Compound; System; Method; Remark; Adsorption energy before reaction (negative if bound) [eV]; Reaction energy (from the separated reactants to the product) [eV]
hydroxylated α-cristobalite SiO₂(101) with 4.9 single silanols per nm²; "etch step (*NH)2(*O)SiF + HCl(g) → (*NH)(*O)SiClF···*NH2 (HCl adding across the Si-N back bond; NH in place of two of the site's O neighbours), surface unit cell of 1.63 nm²"; ωB97M-V//r²SCAN+rVV10; not checked against measurements; -0.27; 0.01
Si(110) with a single hydrogen atom chemisorbed on each first-layer silicon atom; etch step (*Si)(*SiH)2SiF + H2O(g) → (*Si)(*SiH)SiF(OH) + *SiH2 (H2O breaking the Si-Si chain bond), 1.25 nm² supercell; HSE06-D3(BJ)//r²SCAN+rVV10; not checked against measurements; -0.20; 0.10